Calculations on CoGeSc (P4/nmm, No. 129) with DFT (r2SCAN) yield a Ge 4p orbital occupancy per atom of 3.3 and a barycentre of the filled part of the Ge 4p band referenced to the Fermi energy of -3.24 eV.
Calculations on Mg3VO4 (Pm-3m) with r2SCAN+U yield a V 3d orbital occupancy per atom of 3.6, a centroid of the occupied V 3d PDOS (E_VBM = 0) of -1.31 eV, an O 2p orbital occupancy per atom of 5.4 and a centroid of the occupied O 2p PDOS (E_VBM = 0) of -5.33 eV.
Calculations on Mn₅O₁₃Sr₅ (P4/m, No. 83) with r2SCAN+U yield a Mn 3d orbital occupancy per atom of 4.9, a centroid of the occupied Mn 3d PDOS (E_VBM = 0) of -3.60 eV, an O 2p orbital occupancy per atom of 5.2 and a centroid of the occupied O 2p PDOS (E_VBM = 0) of -2.58 eV.
Calculations on RbTl(SH)2 (I4/m) with DFT (r2SCAN) yield a Rb 4p orbital occupancy per atom of 6.0, a centroid of the occupied Rb 4p PDOS (E_VBM = 0) of -10.30 eV, a Tl 6s orbital occupancy per atom of 1.9, a centroid of the occupied Tl 6s PDOS (E_VBM = 0) of -4.13 eV, a Tl 6p orbital occupancy per atom of 0.9 and a H 1s orbital occupancy per atom of 0.5.
With DFT (r2SCAN), we obtain for AlGa₅Ti₆ (C2/m, No. 12) a Ti 3d orbital occupancy per atom of 3.0, a barycentre of the filled part of the Ti 3d band referenced to the Fermi energy of -1.46 eV, a Ga 4s orbital occupancy per atom of 1.1, a barycentre of the filled part of the Ga 4s band referenced to the Fermi energy of -6.99 eV, a Ga 4p orbital occupancy per atom of 2.4 and a barycentre of the filled part of the Ga 4p band referenced to the Fermi energy of -3.20 eV.
Calculations on GaY₅Zn₂ (I4/mcm, No. 140) with DFT (r2SCAN) yield a Ga 4p orbital occupancy per atom of 2.8 and a barycentre of the filled part of the Ga 4p band referenced to the Fermi energy of -1.51 eV.
With r2SCAN+U, we obtain for Na₂Cu(SO₄)₂·6H₂O (P2₁/c, No. 14) an O 2p orbital occupancy per atom of 5.0 and a centroid of the occupied O 2p PDOS (E_VBM = 0) of -3.22 eV.
With DFT (r2SCAN), we obtain for CeMn₄S₈ (R3̄m, No. 166) a Ce 5d orbital occupancy per atom of 1.9, a Ce 4f orbital occupancy per atom of 1.1, a barycentre of the filled part of the Ce 4f band referenced to the Fermi energy of -1.18 eV, a Mn 3d orbital occupancy per atom of 5.3, a barycentre of the filled part of the Mn 3d band referenced to the Fermi energy of -3.55 eV and a S 3p orbital occupancy per atom of 4.7.
With r2SCAN+rVV10, we obtain for AsBa₂Br (R3̄m, No. 166) a Br 4p orbital occupancy per atom of 5.8 and a centroid of the occupied Br 4p PDOS (E_VBM = 0) of -4.19 eV.
Calculations on CsP₂S₄ScSe₃ (C2, No. 5) with r2SCAN+rVV10 yield a Cs 5p orbital occupancy per atom of 6.0, a centroid of the occupied Cs 5p PDOS (E_VBM = 0) of -7.34 eV, a Sc 3d orbital occupancy per atom of 1.6, a P 3p orbital occupancy per atom of 2.9, a Se 4p orbital occupancy per atom of 4.5 and a centroid of the occupied Se 4p PDOS (E_VBM = 0) of -1.94 eV.
Calculations on CrCsI₃ (Pbcn, No. 60) with r2SCAN+U+rVV10 yield a Cs 5p orbital occupancy per atom of 6.0, a centroid of the occupied Cs 5p PDOS (E_VBM = 0) of -8.49 eV, a Cr 3d orbital occupancy per atom of 4.7, a centroid of the occupied Cr 3d PDOS (E_VBM = 0) of -2.03 eV, an I 5p orbital occupancy per atom of 5.5 and a centroid of the occupied I 5p PDOS (E_VBM = 0) of -2.51 eV.
With DFT (r2SCAN), we obtain for HfNiRhAl (F-43m) an Al 3p orbital occupancy per atom of 2.4 and a barycentre of the filled part of the Al 3p band referenced to the Fermi energy of -3.53 eV.
With DFT (r2SCAN), we obtain for Al₂Au₃Hf₂Ni (P3m1, No. 156) a Hf 5d orbital occupancy per atom of 3.1, a barycentre of the filled part of the Hf 5d band referenced to the Fermi energy of -3.04 eV, a Ni 3d orbital occupancy per atom of 8.9, a barycentre of the filled part of the Ni 3d band referenced to the Fermi energy of -2.17 eV, an Au 5d orbital occupancy per atom of 9.5 and a barycentre of the filled part of the Au 5d band referenced to the Fermi energy of -6.04 eV.
With DFT (r2SCAN), we obtain for La2Rh3PtAs4 (P-4m2) a Pt 5d orbital occupancy per atom of 8.9, a barycentre of the filled part of the Pt 5d band referenced to the Fermi energy of -3.75 eV, an As 4s orbital occupancy per atom of 1.5, a barycentre of the filled part of the As 4s band referenced to the Fermi energy of -11.88 eV, an As 4p orbital occupancy per atom of 3.4 and a barycentre of the filled part of the As 4p band referenced to the Fermi energy of -4.23 eV.
Calculations on Pd₁₀SrY (Pmmm, No. 47) with DFT (r2SCAN) yield an Y 4d orbital occupancy per atom of 1.7, a barycentre of the filled part of the Y 4d band referenced to the Fermi energy of -2.63 eV, a Pd 4d orbital occupancy per atom of 9.3 and a barycentre of the filled part of the Pd 4d band referenced to the Fermi energy of -2.60 eV.
Calculations on Ge₅La₂Pd₃ (Ibam, No. 72) with DFT (r2SCAN) yield a La 5d orbital occupancy per atom of 2.2, a barycentre of the filled part of the La 5d band referenced to the Fermi energy of -2.80 eV, a La 4f orbital occupancy per atom of 0.2, a barycentre of the filled part of the La 4f band referenced to the Fermi energy of -1.91 eV, a Pd 4d orbital occupancy per atom of 9.2 and a barycentre of the filled part of the Pd 4d band referenced to the Fermi energy of -3.84 eV.
Calculations on Ba₉O₂₄Sc₂Si₆ (R3̄, No. 148) with DFT (r2SCAN) yield a Ba 5p orbital occupancy per atom of 5.9, a centroid of the occupied Ba 5p PDOS (E_VBM = 0) of -10.42 eV, a Sc 3d orbital occupancy per atom of 1.2, a centroid of the occupied Sc 3d PDOS (E_VBM = 0) of -3.18 eV, a Si 3p orbital occupancy per atom of 0.9 and a centroid of the occupied Si 3p PDOS (E_VBM = 0) of -3.43 eV.
Calculations on B₂Fe₃Ta (P6/mmm, No. 191) with DFT (r2SCAN) yield a Ta 5d orbital occupancy per atom of 3.9, a barycentre of the filled part of the Ta 5d band referenced to the Fermi energy of -3.08 eV, a Fe 3d orbital occupancy per atom of 6.8, a barycentre of the filled part of the Fe 3d band referenced to the Fermi energy of -2.97 eV, a B 2p orbital occupancy per atom of 2.7 and a barycentre of the filled part of the B 2p band referenced to the Fermi energy of -4.43 eV.
With DFT (r2SCAN), we obtain for Ag₆F₁₂Ge (R3̄, No. 148) a F 2p orbital occupancy per atom of 5.7 and a barycentre of the filled part of the F 2p band referenced to the Fermi energy of -4.46 eV.
With r2SCAN+rVV10, we obtain for PaHTe2 (R3m) a Pa 6d orbital occupancy per atom of 3.1, a Pa 5f orbital occupancy per atom of 1.6, a centroid of the occupied Pa 5f PDOS (E_VBM = 0) of -0.98 eV, a H 1s orbital occupancy per atom of 1.0, a centroid of the occupied H 1s PDOS (E_VBM = 0) of -3.85 eV and a Te 5s orbital occupancy per atom of 1.7.
With r2SCAN+rVV10, we obtain for ordered Cs₁.₅K₀.₅NpSe₃ (C2/m, No. 12) a Cs 5p orbital occupancy per atom of 6.0, a centroid of the occupied Cs 5p PDOS (E_VBM = 0) of -8.44 eV, a K 3p orbital occupancy per atom of 6.0, a centroid of the occupied K 3p PDOS (E_VBM = 0) of -12.83 eV, a Np 6d orbital occupancy per atom of 2.3 and a Np 5f orbital occupancy per atom of 3.9.
With DFT (r2SCAN), we obtain for BFe₂Nb (Cmcm, No. 63) a Nb 4d orbital occupancy per atom of 4.3, a barycentre of the filled part of the Nb 4d band referenced to the Fermi energy of -2.75 eV, a Fe 3d orbital occupancy per atom of 6.7, a barycentre of the filled part of the Fe 3d band referenced to the Fermi energy of -2.66 eV, a B 2p orbital occupancy per atom of 2.7 and a barycentre of the filled part of the B 2p band referenced to the Fermi energy of -4.07 eV.
Calculations on ordered PdSn₀.₅Ge₀.₅ (Pmc2₁, No. 26) with DFT (r2SCAN) yield a Pd 4d orbital occupancy per atom of 9.3, a barycentre of the filled part of the Pd 4d band referenced to the Fermi energy of -3.80 eV, a Sn 5s orbital occupancy per atom of 1.4, a barycentre of the filled part of the Sn 5s band referenced to the Fermi energy of -7.77 eV, a Sn 5p orbital occupancy per atom of 2.5 and a barycentre of the filled part of the Sn 5p band referenced to the Fermi energy of -3.69 eV.
With DFT (r2SCAN), we obtain for InKO₈W₂ (P3̄m1, No. 164) a K 3p orbital occupancy per atom of 6.0, a centroid of the occupied K 3p PDOS (E_VBM = 0) of -10.69 eV, an In 5s orbital occupancy per atom of 0.4, a centroid of the occupied In 5s PDOS (E_VBM = 0) of -5.58 eV, an In 5p orbital occupancy per atom of 0.7 and a centroid of the occupied In 5p PDOS (E_VBM = 0) of -3.80 eV.
Calculations on IrNSr₂ (P4/mmm, No. 123) with r2SCAN+rVV10 yield an Ir 5d orbital occupancy per atom of 7.8, a barycentre of the filled part of the Ir 5d band referenced to the Fermi energy of -2.98 eV, a N 2p orbital occupancy per atom of 4.3 and a barycentre of the filled part of the N 2p band referenced to the Fermi energy of -5.19 eV.
With DFT (r2SCAN), we obtain for Bi4(BO3)4(O2) (P-1) an O 2p orbital occupancy per atom of 4.8 and a centroid of the occupied O 2p PDOS (E_VBM = 0) of -3.40 eV.
With r2SCAN+rVV10, we obtain for AlSeI (Pca21) an Al 3p orbital occupancy per atom of 1.7, a Se 4p orbital occupancy per atom of 4.6, a centroid of the occupied Se 4p PDOS (E_VBM = 0) of -2.83 eV, an I 5p orbital occupancy per atom of 5.3 and a centroid of the occupied I 5p PDOS (E_VBM = 0) of -1.22 eV.
Calculations on Pb₂Sn₃SrTe₆ (C2/m, No. 12) with r2SCAN+rVV10 yield a Pb 6s orbital occupancy per atom of 1.9, a centroid of the occupied Pb 6s PDOS (E_VBM = 0) of -7.87 eV, a Pb 6p orbital occupancy per atom of 1.8, a Sn 5s orbital occupancy per atom of 1.9, a centroid of the occupied Sn 5s PDOS (E_VBM = 0) of -5.91 eV and a Sn 5p orbital occupancy per atom of 1.9.
Calculations on HfPd₅Sc₂ (Pbam, No. 55) with DFT (r2SCAN) yield a Sc 3d orbital occupancy per atom of 1.7, a barycentre of the filled part of the Sc 3d band referenced to the Fermi energy of -2.76 eV, a Hf 5d orbital occupancy per atom of 2.8, a barycentre of the filled part of the Hf 5d band referenced to the Fermi energy of -3.02 eV, a Pd 4d orbital occupancy per atom of 9.3 and a barycentre of the filled part of the Pd 4d band referenced to the Fermi energy of -3.61 eV.
Calculations on InNd₂Rh₂ (P4/mbm, No. 127) with DFT (r2SCAN) yield an In 5p orbital occupancy per atom of 2.0 and a barycentre of the filled part of the In 5p band referenced to the Fermi energy of -2.23 eV.
With DFT (r2SCAN), we obtain for Al₂PtYZn (I4mm, No. 107) an Y 4d orbital occupancy per atom of 2.1, a barycentre of the filled part of the Y 4d band referenced to the Fermi energy of -2.30 eV, a Pt 5d orbital occupancy per atom of 9.1, a barycentre of the filled part of the Pt 5d band referenced to the Fermi energy of -3.97 eV, a Zn 3d orbital occupancy per atom of 9.9 and a barycentre of the filled part of the Zn 3d band referenced to the Fermi energy of -7.52 eV.
With DFT (r2SCAN), we obtain for CaLaPtZn (Amm2, No. 38) a La 5d orbital occupancy per atom of 2.4, a barycentre of the filled part of the La 5d band referenced to the Fermi energy of -2.22 eV, a La 4f orbital occupancy per atom of 0.2, a barycentre of the filled part of the La 4f band referenced to the Fermi energy of -2.07 eV, a Pt 5d orbital occupancy per atom of 9.1 and a barycentre of the filled part of the Pt 5d band referenced to the Fermi energy of -3.37 eV.